Calculated properties

Formula; Space group; Case; Functional; Result
Heusler SnFe2Ti; -; +1% biaxial strain in the (001) plane; PBEsol; "average electron speed at the Fermi level 1.808 10⁵ m/s; strain energy 2.781 meV per atom; average in-plane normal stress (+ tensile, − compressive) 3.839 GPa"
Gd3CrSb5; P63/mcm; -; PBE+U; net spin moment 2.06 μB per atom